First-principles data

With HSE03, we obtain for MoPd₄ (101̄1) (R3̄m) (t_film = 7.1 Å) a theoretical band-gap energy of 0.00 eV. Calculations on a neutral vacant N site in ε-dititanium nitride (P4₂/mnm) (24 atoms/cell) with DFT-r2SCAN yield an electronic DOS in a window of about ±0.4 eV centered on the Fermi energy of 0.559 states/eV per atom. Calculations on ScAg₃Zn₂ (101̄0) (P6₃/mmc) (t_film = 3.9 Å) with r2SCAN+D3(BJ)-ATM yield a vacuum work function of 3.98 eV. Calculations on a W atom occupying a vanadium lattice site in NiVO₄ (Imma) (1 out of 6) with DFT-r2SCAN yield a net spin magnetisation per cell of 7 μB and a max. atomic spin moment ms of 1.170 μB.